compound  symmetry  case  method  remark  result
Bi2Yb4O  I4/mmm, No. 139  -  DFT-PBEsol  4f levels left out  hole mass (harmonic mean over directions) 0.123 m_e; shear modulus (Hill average) 36.98 GPa; Young's modulus (Hill average) 91.00 GPa; elastic constant C11 124.5 GPa; elastic constant C12 24.61 GPa
AgGa4AlSe8  P-42m  -  DFT-PBEsol  -  hole mass (harmonic mean over directions) 0.785 m_e; shear modulus (Hill average) 19.94 GPa; Young's modulus (Hill average) 51.12 GPa; elastic constant C11 63.59 GPa; elastic constant C12 40.59 GPa
LuKS2  P6_3/mmc, No. 194  -  TASK  -  hole mass (harmonic mean over directions) 0.686 m_e
Lu2YFr3S6  C2/m, No. 12  at 1 GPa  DFT-PBEsol  -  hole mass (harmonic mean over directions) 0.522 m_e
C2H2N6O4  P2_1/c, No. 14  at 6 GPa  r2SCAN+D3(BJ)  doubtful: two programs disagree under rVV10  hole mass (harmonic mean over directions) 5.000 m_e
CS2  Pbcn, No. 60  -  DFT-r2SCAN  -  hole mass (harmonic mean over directions) 1.447 m_e
In2S2Se  R-3m, No. 166  -  r2SCAN+D3(BJ)  -  hole mass (harmonic mean over directions) 0.722 m_e; shear modulus (Hill average) 23.44 GPa; Young's modulus (Hill average) 58.91 GPa; elastic constant C11 120.6 GPa; elastic constant C12 43.04 GPa
Hf2SnS5Se  P3m1  -  TASK  -  hole mass (harmonic mean over directions) 0.367 m_e
IBr3  P-1  at 3 GPa  DFT (LDA)  -  hole mass (harmonic mean over directions) 1.641 m_e
HfSi2O6  C222  -  DFT-r2SCAN  doubtful  hole mass (harmonic mean over directions) 2.282 m_e
CFN  Imm2  at 3 GPa  rVV10  -  hole mass (harmonic mean over directions) 2.351 m_e
C28H22O2S4  P2_1/c, No. 14  -  DFT (LDA)  -  hole mass (harmonic mean over directions) 1.649 m_e
high-temperature hexagonal Al2BaO4  -  +1.2% uniaxial strain along [0001]  AK13  doubtful  hole mass (harmonic mean over directions) 2.581 m_e
ZnHg3Cd2S6  Cm, No. 8  -  EV93  -  hole mass (harmonic mean over directions) 0.347 m_e
C5H8N4O4  Cc, No. 9  at 6 GPa  r2SCAN+D3(BJ)  -  hole mass (harmonic mean over directions) 2.323 m_e
SnAsS3  C2/m, No. 12  -  TASK  -  hole mass (harmonic mean over directions) 0.720 m_e; median energy of the optical transitions 4.737 eV
C12O12Ru4S4  I-43m, No. 217  at 1.5 GPa  optB88-vdW  doubtful  hole mass (harmonic mean over directions) 4.941 m_e
monoclinic HfO2  P21/c  +3% shear strain between [010] and [001]  LMBJ  doubtful  hole mass (harmonic mean over directions) 2.634 m_e
PtRbCsC2  P3m1, No. 156  -  DFT-PBEsol  doubtful  hole mass (harmonic mean over directions) 0.346 m_e
CdPb3Se2Te2  R-3m, No. 166  on the lattice of Pb3ZnSe2Te2  DFT-r2SCAN  -  hole mass (harmonic mean over directions) 0.349 m_e
chalcopyrite MgGeP2  -  +3% biaxial strain in the (001) plane  PBEsol+D3  -  hole mass (harmonic mean over directions) 0.263 m_e; energy relative to the unstrained cell 7.179 meV/atom; mean in-plane stress, positive in tension 1.725 GPa
Ge2Bi2S5  P-3m1, No. 164  -  rev-vdW-DF2  doubtful  hole mass (harmonic mean over directions) 0.311 m_e
GeSc4Se7  P-3m1  -  r2SCAN+rVV10  -  hole mass (harmonic mean over directions) 0.619 m_e
CuAu-ordered AlInAs2  P-4m2, No. 115  at 2 GPa  DFT-r2SCAN  -  hole mass (harmonic mean over directions) 0.184 m_e
HgMgGe2P4  I-4, No. 82  +2.4% uniaxial strain along [001], other dimensions held  TM  -  hole mass (harmonic mean over directions) 0.273 m_e; energy relative to the unstrained cell 3.019 meV/atom; uniaxial stress, positive in tension 1.925 GPa
Nb2PbO2F8  P-1, No. 2  -  r2SCAN+rVV10  -  hole mass (harmonic mean over directions) 1.740 m_e
Ag2SrGeS4  Pmn2_1, No. 31  +3% biaxial strain in the (100) plane  SCAN  -  hole mass (harmonic mean over directions) 1.400 m_e
PbHgMg4Se4Te2  Cm, No. 8  -1.5% biaxial strain in the (010) plane  DFT-r2SCAN  -  hole mass (harmonic mean over directions) 1.307 m_e; energy relative to the unstrained cell 1.808 meV/atom; mean in-plane stress, positive in tension -0.602 GPa
ZnAs2Te  R3m, No. 160  -0.5% biaxial strain in the (0001) plane  DFT (LDA)  -  hole mass (harmonic mean over directions) 0.218 m_e; energy relative to the unstrained cell 0.413 meV/atom; mean in-plane stress, positive in tension -0.547 GPa
NaPb2GaO4  I-42m  -  DFT-PBEsol  -  hole mass (harmonic mean over directions) 0.988 m_e
C18H8N4O2  C2/m, No. 12  at 2 GPa  HSE06+D3  doubtful  hole mass (harmonic mean over directions) 1.660 m_e
Al3InSbAs3  P3m1, No. 156  -  AM05  -  hole mass (harmonic mean over directions) 0.209 m_e